Simulation summary

formula & theory & result \\
\hline
TiCpNCl2 adsorbed on N/Ti-terminated TiN(100) & rev-vdW-DF2 & intra-adsorbate Ti–N bond length 1.73 Å \\
Ti(CH3NCH2) adsorbed on Si/Ti-terminated Ti5Si3(0001) & rev-vdW-DF2 & intra-adsorbate Ti–N bond length 2.12 Å; largest C-N bond length inside the adsorbate 1.47 Å \\